{"compound": "pristine (100) surface of TiN", "system": "reaction Hf(NMe2)4 → C8H23HfN4* + H* (by C-H scission, on the surface's metal atoms; Hf(NMe2)4 = tetrakis(dimethylamido)hafnium) at a full inhibitor layer of acetic acid (bound by AcOH → C2H3O2* + ½ H2; 5.6 per nm²), 1.78 nm² supercell", "method": "optB88-vdW//r2SCAN+rVV10", "remark": "not checked against measurements; from a constrained structure, not a true saddle", "transition-state energy (relative to the separated reactants) [eV]": 2.38, "shift of the transition-state energy by the inhibitor (inhibited less uninhibited surface, each at its best site) [eV]": 4.16}
{"compound": "gaseous Ru(allyl)I", "system": "name: (allyl)iodoruthenium", "method": "r2SCAN-D4//ωB97X-D3(BJ)", "remark": "the singlet is spin-contaminated, so the true gap is probably about twice this", "electronic energy of the singlet relative to the triplet [eV]": 0.36}
{"compound": "the reaction SiCl* + H* → HCl* + Si* on Si-terminated TaSi2(10-12)", "method": "harmonic transition-state theory on rev-vdW-DF2", "remark": "this method missed its lab check on barriers", "log10 of the forward rate constant in s⁻¹ (200 °C, per site at unit coverages)": -5.6, "log10 of the forward rate constant in s⁻¹ (300 °C, per site at unit coverages)": -2.3, "log10 of the forward rate constant in s⁻¹ (400 °C, per site at unit coverages)": 0.0, "log10 of the backward rate constant in s⁻¹ (300 °C, per site at unit coverages)": 8.3}
{"compound": "a 5-layer stack of WSe2 in AbA BcB CbC AcA CbC stacking", "system": "sites lettered from the bottom, anions in capitals", "method": "LDA", "remark": "not checked against measurements; the LDA lacks long-range dispersion", "interlayer binding energy (per interface) [meV/Å²]": 12.69}
{"compound": "Y2ReC2", "space_group": "Pnma, orthorhombic", "system": "r2SCAN-relaxed structure, b < a < c", "method": "LAK", "ballistic conductance per area (across the (111) plane) [×10¹⁵ S/m²]": 0.300}
{"compound": "a-SiO2 terminated by OH at an areal density of 4.1 nm⁻²", "system": "band of the O-H stretch of hydrogen-bonded OH bonded to Hf and Si (one mode per cell) at the reacting site before the step O-H* + O-HfCl3* → (O)2HfCl2* + HCl (earlier: HfCl4 binds at O-H and loses Cl as HCl), cell area 1.5 nm²", "method": "GGA-PBEsol", "remark": "one small patch, and a learned potential made the glass", "mean length of the stretching bonds [Å]": 0.996}
{"compound": "polar orthorhombic (Pca21) ZrO2 with La on 12.5% of the cation sites and compensating vacancies on 3.12% of the O sites", "system": "(111) thin film under 0% epitaxial strain, equal biaxial, one Zr28La4O62 SQS supercell, single-domain, Cartesian 1 along the longest lattice vector of the polar cell, 3 along +P with fluorite as the zero of polarization", "method": "GGA-PBEsol", "remark": "not checked against measurements; the polar phase is strongly distorted", "elastic constant C44 [GPa]": 62, "elastic constant C55 [GPa]": 55, "elastic constant C66 [GPa]": 73}
{"compound": "scission of surface-bound Co(CH3)Cl into surface-bound CoCl and CH3 on the Al/Co termination of CoAl(110)", "method": "rev-vdW-DF2", "remark": "this method missed its lab check", "activation barrier from the adsorbed reactant [eV]": 0.13}
{"compound": "a-GaZnO (Ga:Zn = 5:1)", "system": "Zn atom (bonded to 4 O; 3.34 Å from the defect) at an O vacancy holding one H (charge +1; as H on metal; the missing O was bonded to 3 Ga; nearest metals Ga at 2.0 Å, Ga at 2.4 Å, Ga at 2.5 Å, Ga at 3.1 Å and Zn at 3.5 Å)", "method": "r²SCAN", "remark": "such values missed their lab check; a learned potential made the glass", "quadrupole coupling C_Q of ⁶⁷Zn [MHz]": 38.6, "field-gradient asymmetry η": 0.82}
{"compound": "formation of the weakly bound complex GaH3⁺ plus free H2O and 2 outgoing electrons by electron impact on gas-phase GaH3(OH2)", "method": "ωB97M-V//ωB97X-D3(BJ)", "remark": "not checked against measurements", "thermochemical threshold energy at 0 K [eV]": 10.70}
{"compound": "ZrSi2 (zirconium disilicide)", "space_group": "Cmcm, orthorhombic", "system": "exactly stoichiometric", "method": "PBEsol + transition-state theory with r2SCAN vibrations", "remark": "the same calculation in r2SCAN missed its lab check on diffusion in compounds; a lower path may exist", "Arrhenius activation energy at 300 °C of the net-transport (not tracer) diffusivity of whole formula units (along c) [eV]": 4.90, "log10 of the net-transport (not tracer) diffusivity of whole formula units in cm²/s at 100 °C (along c)": -65.2, "log10 of the net-transport (not tracer) diffusivity of whole formula units in cm²/s at 300 °C (along c)": -42.1, "log10 of the net-transport (not tracer) diffusivity of whole formula units in cm²/s at 400 °C (along c)": -35.7}
{"compound": "aqueous-phase scission of the yttrium–oxygen bond in Y(OH)F(H2O)-OY(OH)2(H2O) (a molecular model for Y2O3) by H3PO4", "system": "pathway with the entering group first bound to the metal, at 1 M etchant with 3 more explicit waters", "method": "ωB97M-V/SMD//B3LYP-D4", "remark": "this method missed its lab check; includes the metal's uptake of water; the metal may hold too few waters; forms with a further bridge, which can be much lower, were left out", "Gibbs energy of the product complex relative to the separated reactants (25 °C) [kJ/mol]": -144.4}
{"compound": "Cp adsorbed on Si-terminated MnP-type RhSi(011) (axes b < a < c)", "method": "rev-vdW-DF2", "net Bader charge on the adsorbate [e]": -0.48, "work function change on adsorption (one adsorbate per 1.58 nm²) [eV]": -0.29, "highest harmonic wavenumber of the adsorbate [cm-1]": 3133}
{"compound": "monoclinic HfO2(010) slab contacted on both sides by TiN(001), with a surplus of 3.7 O atoms nm⁻²", "system": "O atom (bonded to 1 Ti at 1.93 Å and 2 Hf at 2.13 to 2.25 Å; 3.1 Å from the defect's centre; 2.1 Å into the monoclinic HfO2(010) from the electrode's outer plane) at O on N's site (in the electrode's outer plane) in a stack", "method": "LAK ΔSCF on r2SCAN geometries", "remark": "atoms' shifts narrowly missed their lab check; one small model of the interface; the shift's zero is unsure by a few tenths of an eV", "core-level O 1s binding-energy shift (relative to the mean line 3 to 5.5 Å from the metal in the monoclinic HfO2(010) without the defect) [eV]": -0.49}
{"compound": "bond scission in a free AgCl(PH3) molecule to form AgCl and PH3", "method": "CCSD(T)//ωB97X-D3(BJ)", "remark": "not checked against measurements", "bond dissociation energy at 0 K [eV]": 1.37}
{"compound": "β-Si3N4", "space_group": "P63/m", "system": "C on Si's site next to Ge on Si's site, charge +1, C1 symmetry, local vibrational mode: the 2nd highest of 2", "method": "r²SCAN", "harmonic wavenumber [cm-1]": 1228, "harmonic wavenumber (¹³C in place of ¹²C at the defect's C) [cm-1]": 1198}